formula	space group	system	functional	remark	result
As dangling bond (backed by one Al, one Ga and one In) with added F near the interface of Al2O3 on As-terminated In0.5Ga0.5As(001)	-	0.8 Å from interface 2 on the In0.5Ga0.5As side, bottom As-terminated In0.5Ga0.5As(001) surface in contact with Al2O3	DFT-r2SCAN	one site in one model; the site was built around H, so may be tight; a lower structure may be missing; the passivant doesn't stay bonded at the defect; the defect moves or rebonds away from this site; not checked against measurements	energy required to remove the F atom to a free neutral atom at fixed defect charge -1 4.79 eV; F removal energy referenced to the free atom at E_F = E_v + E_g of In0.5Ga0.5As (positive if bound) 4.81 eV
monoclinic gallium oxide	-	substitutional tungsten impurity at the gallium site, at the 4i position with 6 O nearest neighbours at 2.00 Å on average	DFT-HSE06	-	emission FWHM at 300 K for electron capture in charge state +3 0.73 eV
fcc silver	-	-	RPBE	not checked against measurements	areal ballistic conductance for transport normal to the (001) plane 0.821 ×10¹⁵ S/m²; areal ballistic conductance for transport normal to the (110) plane 0.866 ×10¹⁵ S/m²; areal ballistic conductance for transport normal to the (111) plane 0.826 ×10¹⁵ S/m²; direction-averaged specific Sharvin conductance 0.842 ×10¹⁵ S/m²
a shorted capacitor of wurtzite Al0.75Sc0.25N (0001) between Zr-ended ZrN(111) electrodes	-	8 cation planes thick, ordered alloy with zigzag chains of the rarer cation, rock-salt ZrN strained to fit the film, abrupt single-domain model, at the interface that the polarization points away from	r²SCAN+rVV10	not checked against measurements	d_int (last cation plane of the film to first plane of the electrode) 2.35 Å; buckling Δz of the first electrode plane 0.01 Å; areal charge density σ of the nearer electrode half from Bader analysis 7.07 e/nm²; average Bader charge per N atom in the film's outermost N layer -2.27 e; largest outward offset of the film's N from its terminal cation layer 0.73 Å
intermetallic LaPd2Ga	Pnma	crystal structure from r²SCAN, lattice constants ordered c < b < a	DFT-r2SCAN	-	areal ballistic conductance for transport normal to the (111) plane 0.311 ×10¹⁵ S/m²
amorphous SiC:H with a hydrogen content of 42 at.% (simulation cell Si40C44H60)	-	reaction Si-C + H2O → Si-OH + H-C of one molecule with one Si-C bond, one representative site: d(Si–C) = 1.86 Å, attacked Si neighbors 1 H + 3 C, leaving C neighbors 4 Si, ∠Si–C–Si = 95°, 104°, 109° from this bond	rev-vdW-DF2 on r²SCAN+rVV10 geometries	not checked against measurements; the glass is a bond-switching model	reactant complex energy with respect to the isolated molecule and the empty glass -0.16 eV
reaction GeBrI3(g) + e⁻ → GeI3⁻(g) + Br(g)	-	-	B2GP-PLYP-D3(BJ)//ωB97X-D3(BJ)	not checked against measurements	0 K thermochemical limit for the reaction -0.76 eV
the first transition state in the aqueous cleavage of the Si-H bond of Si(OSiH3)3-H (a cluster model of silicon's native oxide) by H3PO4	-	3 further explicit waters, etchant at 1 mol/L, associative path; at this point: Si-O forms and H transfer	ωB97M-V/SMD//B3LYP-D4	-	bond order (Wiberg) of the Si–H linkage to the departing fragment 0.83; IAO charge on the central Si atom 1.61 e; q_IAO(leaving H) -0.21 e; Si-O Wiberg bond order (forming bond) 0.37
bare a-Al2O3	-	reaction Hf(NEtMe)4 → Hf(NEtMe)3* + NEtMe* (Hf(NEtMe)4 = tetrakis(ethylmethylamido)hafnium), in-plane cell area 1.11 nm², pressure of the gas 10 Pa	transition-state theory on rev-vdW-DF2//r²SCAN+rVV10	this method missed its lab check on sticking probabilities; an unconfirmed saddle; crowded by its periodic images; includes a rearrangement of the surface; one patch of a glass that a learned potential made; with estimated vibrations	k_B T² d ln k/dT for the reaction from the adsorbed state at 250 °C 1.14 eV; log10 of the forward rate constant from the adsorbed state (s⁻¹) at 250 °C 3.4; log10 of the forward rate per site in s⁻¹ at 250 °C, ignoring the reverse reaction 3.4
amorphous phase of In-Ga-Zn-O with 2:1:1 cation stoichiometry	-	O atom (bonded to 2 In and 2 Zn; 3.81 Å from the defect) at interstitial H (charge +1; as a hydroxyl; nearest metals Zn at 2.5 Å, In at 2.6 Å, In at 2.7 Å, In at 2.9 Å and In at 3.2 Å)	LAK on r²SCAN geometries	such values missed their lab check; a learned potential made the glass	C_Q (e²qQ/h) of ¹⁷O 2.13 MHz
graphite(0001) surface	-	one impact of a neutral 48 eV Ar atom, incident along the normal, on a line that passes 0.70 Å from C at the top and 0.72 Å from C at the top, slab at 0 K, at the moment of the greatest force on the projectile	RPBE on r²SCAN geometries	not checked against measurements; one trajectory, not a mean	PE vs. resting slab + distant projectile 21.37 eV
amorphous In2O3 (a-In2O3)	-	In atom (bonded to 5 O; to 6 O without the defect; 2.40 Å from the defect) at an O vacancy holding two H (charge +2; as one H on metal and a hydroxyl; the missing O was bonded to 4 In; nearest metals In at 2.0 Å, In at 2.3 Å, In at 2.4 Å, In at 3.0 Å and In at 3.7 Å)	DFT-r2SCAN	not checked against measurements; a learned potential made the glass; without the cell's charged background, about 0.2 eV higher per unit of positive charge; with the core hole its sign may differ	initial-state In 1s core-level shift (CLS) from the mean In binding energy in the defect-free film 0.16 eV; initial-state In 1s core-level binding energy shift relative to the same atom in the defect-free structure 0.14 eV
one Re atom on free-standing monolayer 1H-WSe2 with two Se vacancies, one in each face and as close as they can be	-	-	HSE06+rVV10 on r²SCAN+rVV10 geometries	the same calculation in r2SCAN+rVV10 missed its lab check	energy at the most stable site relative to an adatom on the pristine sheet -3.83 eV; saddle-point energy for permeation through the sheet, relative to an adatom on the pristine sheet -2.53 eV
α-cristobalite SiO2(101) with 4.9 single silanols per nm²	-	band of the bend of OH bonded to Si (mixed with the Si-O stretch of OH bonded to Si; the lower in wavenumber of 2 such; 3 modes per cell) at the reacting site before the step O-H* + SiH3(NiPr2) → O-SiH3* + HNiPr2, 1.6 nm² cell	r²SCAN+rVV10	not checked against measurements	integrated IR absorption intensity per cell, polarised along the surface normal 230 km/mol
Cl-passivated Si(111)	-	reaction GeH4(g) + Cl* → GeH3* + HCl(g) (exchange with a surface group; the two bonds swap partners) at a surface Si atom, periodic cell with a 1.15 nm² cross section	RPBE//r²SCAN+rVV10	not checked against measurements	energy of adsorption of the unreacted species (exothermic taken as negative) 0.07 eV; energy of the separated products relative to the separated reactants 0.68 eV; energy of the adsorbed products relative to the separated reactants, prior to desorption 0.71 eV; desorption energy of the gas-phase product -0.04 eV
monoclinic hafnium oxide	-	substitutional gold impurity at the hafnium site, in the q = +1 charge state	DFT-r2SCAN	such values missed their lab check, which had only other elements	ΔE_B(Hf 4f) w.r.t. perfect bulk (initial-state approx., 1 atom, 3.2 Å from defect center) 0.28 eV; Hf 4f E_B(defective) − E_B(pristine), initial state only, single atom, 3rd highest value of 3 kinds of site at 3.4 Å from the defect centre 0.19 eV; initial-state ΔE_B(Hf 4f) w.r.t. perfect crystal (one atom at r = 3.4 Å from defect center, 2nd highest value of 3 site types at this r) 0.25 eV; Hf 4f binding energy shift from the defect-free crystal in the initial-state approximation, for one atom 3.4 Å from the defect centre (highest value of 3 site types at this distance) 0.33 eV; initial-state Hf 4f core-level binding-energy shift relative to the perfect crystal (single atom 3.6 Å from the defect center, lower value of the 2 inequivalent sites at that distance) -0.03 eV; Hf 4f BE shift vs. defect-free bulk in the initial-state approximation (single atom 3.6 Å from the defect centre, higher-valued of 2 environments at this distance) 0.06 eV